First-principles data

r2SCAN+rVV10 gives the tetragonal In$_4$Tl$_3$KTe$_8$(310) surface (No. 89) a surface energy of 0.4 J/m2.
r2SCAN+rVV10 gives chalcopyrite AgInSe2 (I-42d) a ρ of 5.73 g cm⁻³, an energy relative to competing phases of -18 meV atom⁻¹ and an atomization energy per atom of 3.30 eV/atom. Experiment gives AgInSe2 (I-42d) a density of 5.81 g/cm³ (chalcopyrite, X-ray) and a cohesive energy of 3.122 eV per atom (mass spectrometry).
r2SCAN meta-GGA gives cubic Ga$_{12}$IrSc$_4$ (No. 229) (face: (1 0 0)) an area-averaged γ of the equilibrium crystal shape (ECS) of 1.20 J/m2, a flatness of the equilibrium crystal habit of 1, an elongation of the Wulff shape of 1, an ECS sphericity of 0.97, a nanoparticle formation energy (size 5 nm) of -0.407 eV/atom and an area fraction of {100} facets in the Wulff shape of 11 %.
r2SCAN meta-GGA predicts that tetragonal Al$_2$Ga$_2$Ru$_3$ (No. 139) has a magnetic moment per atom of 0.0 μB per atom.
a hydrogen-like model (on r2SCAN's band mass) predicts that a substitutional F impurity at the O site in monoclinic Sn$_4$Al$_7$Mg$_4$Na$_{15}$O$_{30}$ (No. 5) (remark: a hydrogen-like estimate) has an E$_C$ − E$_D$ of the dopant (HSE06) of 0.08 eV and a HSE06 ionization energy of the deepest defect level, measured from the nearer band edge of 0.08 eV.
r2SCANh gives trigonal HgRa$_3$Na$_2$As$_2$S$_2$ (No. 164) a theoretical smallest valence-to-conduction band separation at the same k-point of 1.91 eV, a theoretical SOC-corrected band gap of 1.63 eV and a ρ of 5.62 g cm⁻³.
DFT (PBEsol) predicts that the (10-11) surface of Mo2Tc2C3 (P63/mmc) has a surface energy of 3.4 J/m2.
r2SCAN meta-GGA predicts that the rhombohedral Ti$_3$N$_2$F$_2$(0001) surface (No. 166) has a work function φ of 4.1 eV.